Calculated properties

compound; space group; case; method; result
Cu2AgSn (11-22) surface; P6_3/mmc, No. 194; -; r²SCAN; specific surface energy 1.01 J m-2
CaMg4Au2; P42/mnm; (111) surface; r²SCAN; workfunction 3.34 eV
Zn16Be16OTe31; Imm2, No. 44; -; HSEsol; cell volume per atom 24.8 Å³ per atom
CuGaTeSe; I2_12_12_1, No. 24; -; DD-r2SCANH with spin-orbit coupling; DD-r²SCANH Eg(min. direct) − Eg(fundamental) 0.00 eV